r2SCAN run on underdense amorphous InGaZnO4 of density 4.75 g/cm³, O atom (bonded to 1 In, 1 Ga and 1 Zn; 3.33 Å from the defect) at an O vacancy (charge +2; the missing O was bonded to 2 In and 1 Ga; nearest metals Ga at 2.0 Å, In at 2.4 Å, Zn at 2.8 Å, Ga at 2.8 Å and In at 2.8 Å) (remark: not checked against measurements; a learned potential made the glass; includes a lasting rearrangement of the glass; without the cell's charged background, about 0.2 eV higher per unit of positive charge; with the core hole its sign may differ) finished: O 1s binding energy shift in the initial-state approximation, relative to the O mean in the pristine film = -0.30 eV, initial-state ΔBE(O 1s) vs. the same atom without the defect = -0.48 eV